Task: estimate the r2SCAN with semicore states result for a Ga atom (bonded to 5 O at 1.82 to 2.25 Å) in amorphous indium gallium zinc oxide with an atomic ratio of In:Ga:Zn = 2:1:2 (defect-free, quenched sample 2) (remark: such values missed their lab check; a learned potential made the glass).
Answer: nuclear quadrupole coupling constant C_Q of ⁷¹Ga -17.7 MHz

Q: What does LAK on r2SCAN geometries give for a Ga atom (bonded to 4 O; 3.98 Å from the defect) at an O vacancy (charge 0; the missing O was bonded to 2 Ga and 1 Zn; nearest metals Ga at 1.4 Å, Zn at 1.4 Å, Ga at 2.1 Å, Zn at 3.5 Å and Zn at 3.6 Å) in amorphous InGaZnO4 (cooled at 3 K/ps) (remark: such values missed their lab check; a learned potential made the glass)?
A: The nuclear quadrupole coupling constant C_Q of ⁷¹Ga is -8.7 MHz.

Q: What does LAK on r2SCAN geometries give for a Ga atom (bonded to 5 O; 2.61 Å from the defect) at interstitial H (charge +1; as a hydroxyl; nearest metals Ga at 2.4 Å, Ga at 2.5 Å, Ga at 2.6 Å, Ga at 2.7 Å and Ga at 3.2 Å) in amorphous Ga2O3 (remark: such values missed their lab check; a learned potential made the glass)?
A: The nuclear quadrupole coupling constant C_Q of ⁷¹Ga is 14.7 MHz.

Task: estimate the HSE06 on r2SCAN geometries result for a Ga atom (bonded to 5 O; 2.40 Å from the defect) at interstitial H (charge -1; as a hydroxyl; nearest metals Zn at 2.4 Å, Ga at 2.4 Å, Ga at 2.9 Å, Ga at 3.1 Å and Ga at 3.6 Å) in amorphous gallium zinc oxide with an atomic Ga:Zn ratio of 5:1 (remark: such values missed their lab check; a learned potential made the glass; metals trap two of the electrons, and in HSE06 such forms are almost never as stable as charge +1; includes a lasting rearrangement of the glass).
Answer: nuclear quadrupole coupling constant C_Q of ⁷¹Ga -10.3 MHz

Task: estimate the LAK on r2SCAN geometries result for a Ga atom (bonded to 4 O; 3.72 Å from the defect) at an O vacancy (charge 0; the missing O was bonded to 2 In, 1 Ga and 1 Zn; nearest metals Ga at 1.7 Å, Zn at 1.7 Å, In at 2.5 Å, In at 3.0 Å and Ga at 3.5 Å) in amorphous indium gallium zinc oxide with an atomic ratio of In:Ga:Zn = 5:1:3 (remark: such values missed their lab check; a learned potential made the glass).
Answer: nuclear quadrupole coupling constant C_Q of ⁷¹Ga 10.5 MHz

Task: estimate the r2SCAN meta-GGA result for a Ga atom (bonded to 4 O; to 5 O without the defect; 3.67 Å from the defect) at interstitial H (charge +1; as a hydroxyl; nearest metals In at 2.5 Å, In at 2.8 Å, In at 2.9 Å, In at 3.1 Å and In at 3.1 Å) in amorphous indium gallium zinc oxide with an atomic ratio of In:Ga:Zn = 3:1:1 (remark: such values missed their lab check; a learned potential made the glass).
Answer: nuclear quadrupole coupling constant C_Q of ⁷¹Ga 15.7 MHz and η (EFG) 0.23

Task: estimate the LAK on r2SCAN geometries result for a Ga atom (bonded to 5 O; 3.03 Å from the defect) at interstitial H (charge -1; as H on metal; nearest metals Ga at 1.6 Å, In at 2.5 Å, Ga at 3.0 Å, Ga at 3.2 Å and Ga at 3.5 Å) in amorphous indium gallium oxide with an atomic In:Ga ratio of 1:5 (remark: such values missed their lab check; a learned potential made the glass; usually not the lowest form at this charge).
Answer: nuclear quadrupole coupling constant C_Q of ⁷¹Ga 22.3 MHz

Task: estimate the r2SCAN meta-GGA result for a Ga atom (with a share of the trapped electrons; neighbours O at 1.86, 1.88 and 1.97 Å; nearest metal In at 2.61 Å; 4.73 Å from the defect) at interstitial H (charge -1; as a hydroxyl; nearest metals In at 2.3 Å, In at 2.4 Å, In at 2.4 Å, In at 2.8 Å and In at 2.9 Å) in amorphous In-Ga-Zn oxide (In:Ga:Zn = 3:1:2) (remark: such values missed their lab check; a learned potential made the glass; it may ionize in a larger cell; metals trap two of the electrons, and in HSE06 such forms are almost never as stable as charge +1; the sign means little, as η is near 1).
Answer: nuclear quadrupole coupling constant C_Q of ⁷¹Ga 16.4 MHz and η (EFG) 0.94

Q: What does r2SCAN meta-GGA give for a Ga atom (with a share of the trapped electrons; neighbours O at 1.80, 1.88 and 1.91 Å; nearest metal In at 2.87 Å; 1.67 Å from the defect) at an O vacancy (charge 0; the missing O was bonded to 2 In, 1 Ga and 1 Zn; nearest metals Ga at 1.7 Å, In at 2.1 Å, In at 2.4 Å, Zn at 2.7 Å and Zn at 2.9 Å) in amorphous In-Ga-Zn oxide (In:Ga:Zn = 2:1:3) (remark: such values missed their lab check; a learned potential made the glass; it may ionize in a larger cell)?
A: The nuclear quadrupole coupling constant C_Q of ⁷¹Ga is -13.8 MHz and the η (EFG) is 0.29.

Q: What does LAK on r2SCAN geometries give for a Ga atom (bonded to 4 O at 1.81 to 1.91 Å) (the lower in coupling of 2 such) in amorphous indium gallium oxide with an atomic In:Ga ratio of 2:1 (defect-free, quenched sample 1) (remark: such values missed their lab check; a learned potential made the glass)?
A: The nuclear quadrupole coupling constant C_Q of ⁷¹Ga is 19.3 MHz.

Task: estimate the r2SCAN with semicore states result for a Ga atom (bonded to 4 O at 1.81 to 1.91 Å) in amorphous indium gallium zinc oxide with an atomic ratio of In:Ga:Zn = 4:1:1 (defect-free, quenched sample 2) (remark: such values missed their lab check; a learned potential made the glass).
Answer: nuclear quadrupole coupling constant C_Q of ⁷¹Ga 18.6 MHz

Task: estimate the r2SCAN meta-GGA result for a Ga atom (bonded to 4 O; 3.88 Å from the defect) at an O vacancy holding one H (charge -1; as H on metal; the missing O was bonded to 2 In and 1 Ga; nearest metals Ga at 1.8 Å, In at 1.8 Å, In at 2.0 Å, Ga at 3.2 Å and Ga at 3.2 Å) in amorphous In-Ga-Zn oxide (In:Ga:Zn = 1:3:2) (remark: such values missed their lab check; a learned potential made the glass; it may ionize in a larger cell; metals trap two of the electrons, and in HSE06 such forms are almost never as stable as charge +1; the sign means little, as η is near 1).
Answer: nuclear quadrupole coupling constant C_Q of ⁷¹Ga 18.5 MHz and η (EFG) 0.94

Task: estimate the HSE06 on r2SCAN geometries result for a Ga atom (bonded to 4 O at 1.81 to 1.89 Å) (the higher in coupling of 2 such) in amorphous indium gallium zinc oxide with an atomic ratio of In:Ga:Zn = 1:4:1 (defect-free, quenched sample 2) (remark: such values missed their lab check; a learned potential made the glass).
Answer: nuclear quadrupole coupling constant C_Q of ⁷¹Ga 13.8 MHz

Q: What does LAK on r2SCAN geometries give for a Ga atom (bonded to 4 O at 1.81 to 1.95 Å) in amorphous indium gallium zinc oxide with an atomic ratio of In:Ga:Zn = 1:3:6 (defect-free, quenched sample 4) (remark: such values missed their lab check; a learned potential made the glass)?
A: The nuclear quadrupole coupling constant C_Q of ⁷¹Ga is 24.7 MHz.

Task: estimate the LAK on r2SCAN geometries result for a Ga atom (bonded to 4 O; 2.35 Å from the defect) at interstitial H (charge +1; as a hydroxyl; nearest metals Ga at 2.3 Å, Ga at 2.5 Å, Zn at 2.6 Å, In at 2.7 Å and Zn at 3.2 Å) in amorphous indium gallium zinc oxide with an atomic ratio of In:Ga:Zn = 2:2:1 (remark: such values missed their lab check; a learned potential made the glass).
Answer: nuclear quadrupole coupling constant C_Q of ⁷¹Ga 9.6 MHz

Task: estimate the HSE06 on r2SCAN geometries result for a Ga atom (bonded to 6 O; to 5 O without the defect; 3.34 Å from the defect) at interstitial H (charge -1; as a hydroxyl; nearest metals Ga at 2.4 Å, Zn at 2.6 Å, In at 2.7 Å, Ga at 2.8 Å and In at 2.9 Å) in amorphous In-Ga-Zn oxide (In:Ga:Zn = 3:2:1) (remark: such values missed their lab check; a learned potential made the glass; it may ionize in a larger cell; metals trap two of the electrons, and in HSE06 such forms are almost never as stable as charge +1).
Answer: nuclear quadrupole coupling constant C_Q of ⁷¹Ga -10.3 MHz

Q: What does LAK on r2SCAN geometries give for a Ga atom (bonded to 4 O at 1.83 to 1.91 Å) in amorphous indium gallium zinc oxide with an atomic ratio of In:Ga:Zn = 1:2:1 (defect-free, quenched sample 4) (remark: such values missed their lab check; a learned potential made the glass)?
A: The nuclear quadrupole coupling constant C_Q of ⁷¹Ga is -18.0 MHz.

Q: What does HSE06 on r2SCAN geometries give for a Ga atom (bonded to 5 O at 1.86 to 2.05 Å) in amorphous In-Ga oxide (In:Ga = 1:1) (defect-free, quenched sample 3) (remark: such values missed their lab check; a learned potential made the glass)?
A: The nuclear quadrupole coupling constant C_Q of ⁷¹Ga is -19.0 MHz.

Task: estimate the r2SCAN with semicore states result for a Ga atom (bonded to 4 O at 1.79 to 1.94 Å) in amorphous indium gallium zinc oxide with an atomic ratio of In:Ga:Zn = 4:2:3 (defect-free, quenched sample 5) (remark: such values missed their lab check; a learned potential made the glass).
Answer: nuclear quadrupole coupling constant C_Q of ⁷¹Ga -25.9 MHz

Q: What does LAK on r2SCAN geometries give for a Ga atom (neighbours O at 1.81, 1.84 and 1.85 Å; H at 1.66 Å; nearest metal Zn at 2.98 Å; 1.66 Å from the defect) at an O vacancy holding one H (charge +1; as H on metal; the missing O was bonded to 1 Ga and 2 Zn; nearest metals Ga at 1.8 Å, Zn at 2.0 Å, Zn at 2.5 Å, Zn at 3.5 Å and Zn at 3.7 Å) in amorphous indium gallium zinc oxide with an atomic ratio of In:Ga:Zn = 1:1:2 (remark: such values missed their lab check; a learned potential made the glass)?
A: The nuclear quadrupole coupling constant C_Q of ⁷¹Ga is -12.0 MHz and the η (EFG) is 0.61.

Q: What does HSE06 on r2SCAN geometries give for a Ga atom (bonded to 4 O; 3.56 Å from the defect) at interstitial H (charge -1; as H on metal; nearest metals Zn at 1.7 Å, In at 1.9 Å, Zn at 2.5 Å, In at 2.9 Å and Zn at 3.2 Å) in amorphous indium gallium zinc oxide with an atomic ratio of In:Ga:Zn = 1:1:4 (remark: such values missed their lab check; a learned potential made the glass; usually not the lowest form at this charge)?
A: The nuclear quadrupole coupling constant C_Q of ⁷¹Ga is 12.4 MHz.

Task: estimate the r2SCAN meta-GGA result for a Ga atom (bonded to 4 O; to 5 O without the defect; 2.26 Å from the defect) at an O vacancy (charge +2; the missing O was bonded to 1 In and 2 Ga; nearest metals In at 2.2 Å, Ga at 2.2 Å, Ga at 2.3 Å, In at 3.4 Å and Zn at 3.4 Å) in amorphous indium gallium zinc oxide with an atomic ratio of In:Ga:Zn = 2:3:1 (remark: such values missed their lab check; a learned potential made the glass).
Answer: nuclear quadrupole coupling constant C_Q of ⁷¹Ga 17.4 MHz and η (EFG) 0.76